Calculated properties

Calculations on the (0 1 0) face of TaMo (space group Cmmm, #65) (thickness t = 13.8 Å) with PET-OMAD-S (machine-learned potential) yield a specific surface energy of 2.75 J m-2.
With PET-OMat-S (machine-learned potential), we obtain for the (1 0 0) face of FeB-type TiSi (thickness t = 6.5 Å) a specific surface energy of 2.27 J m-2.
Calculations on the (0 1 0) face of SnGe₂Te₃ (space group Cm, #8) (thickness t = 6.5 Å) with PBE yield a specific surface energy of 0.29 J m-2.
With LDA, we obtain for the (112̄0) face of ordered NaCl₀.₅Br₀.₅ (space group R3̄m, #166) (thickness t = 11.9 Å) a specific surface energy of 0.39 J m-2.
Calculations on the (0 0 1) face of TaW₂ (space group Fmmm, #69) (thickness t = 20.4 Å) with EAM (force field) yield a specific surface energy of 2.52 J m-2.
Calculations on the (1 0 0) face of β-NaFeO2-type MgSiN₂ (thickness t = 5.3 Å) with PBE (remark: doubtful: it includes the strain energy of another functional's geometry) yield a specific surface energy of 1.88 J m-2.
With PBEsol, we obtain for the (112̄0) face of ordered PbS₀.₆Te₀.₄ (space group R3̄m, #166) (thickness t = 8.6 Å) a specific surface energy of 0.32 J m-2.
With SevenNet-l3i5 (machine-learned potential), we obtain for the (101̄0) face of HfW₅N₆ (space group P3̄1m, #162) (thickness t = 8.6 Å) a specific surface energy of 2.03 J m-2.
Calculations on the (1 1 0) face of rutile HfO₂ (thickness t = 10.4 Å) with revPBE (remark: doubtful: it includes the strain energy of another functional's geometry) yield a specific surface energy of 1.00 J m-2.
Calculations on the (0001) surface of trigonal Te (space group P3121) (6.0 Å film) with r2SCAN+rVV10 (remark: doubtful: it includes the strain energy of another functional's geometry) yield a specific surface energy of 0.27 J m-2.
Calculations on the (112̄0) face of wurtzite HgTe (thickness t = 11.5 Å) with SevenNet-0 (machine-learned potential) yield a specific surface energy of 0.05 J m-2.
Calculations on the (110) surface of NaNO2 (space group Imm2) (9.1 Å film) with PBE yield a specific surface energy of 0.10 J m-2.